Simulation summary

Compound	Case	Method	Clamped-ion contribution to the piezoelectric constant e33 [C m⁻²]	Internal-strain contribution to the piezoelectric constant e33 [C m⁻²]	Clamped-ion elastic modulus C33 [GPa]
Ge-substituted wurtzite Zn₀.₆₇Mg₀.₃₃O (cation-site fraction 2.08%) with compensating cation vacancies (cation-site fraction 2.08%)	stress-free, Zn₃₀Mg₁₆GeO₄₈ SQS supercell, one configuration, monodomain	r2SCAN+rVV10	-0.46	1.86	287
wurtzite GaN alloyed with Zn at 8.33% of the metal sites and O at 8.33% of the non-metal sites	stress-free, Ga₄₄Zn₄N₄₄O₄ SQS supercell, one configuration, monodomain	r2SCAN+rVV10	-0.85	1.67	450
polar o-HfO₂ with 12.5% of the cations replaced by Bi and 3.12% of the O sites left vacant as compensation	fully relaxed, one Hf₂₈Bi₄O₆₂ special quasirandom structure (SQS), single-domain, x_1 along the long axis and x_3 along P, with P referenced to fluorite	r2SCAN+rVV10	0.61	-2.05	415
wurtzite AlN with Ca on 25% of the cation sites and Zr on 25% of the cation sites	stress-free, one quasi-random Al24Ca12Zr12N48 cell, single domain	r2SCAN+rVV10	-0.49	3.37	320